Simulation summary

compound, symmetry, theory, remark, net magnetic moment μ [μB per atom]
NdRuHgSi, P4/nmm, r2SCAN, 4f moments left out, 0.00
Ni₈Cu₃ZnGa₂Ge₅, Amm2, r2SCAN, -, 0.00
Be5CN2, I-4m2, r2SCANh, -, 0.00
CsTa₁₄W₂Si₁₆N₄₀, Amm2, r2SCAN, the magnetic order is undecided, 0.03
Ti2Os3Si, Cmmm, PBEsol, -, 0.00
orpiment (As₂S₃), -, r2SCAN+rVV10, -, 0.00
BaF₂, P4/nmm, r2SCAN, -, 0.00
Cu₂O, Cmme, r2SCAN+U+rVV10, -, 0.00
HfTaN₃, Ibca, r2SCAN, -, 0.00
Ti₄Ta₂Sn₃C₄, R3m, r2SCAN, -, 0.00
CsIn₄As₃S₂, P-4m2, r2SCAN+rVV10, -, 0.00
HgTe₇, P3₁21, r2SCAN+rVV10, -, 0.00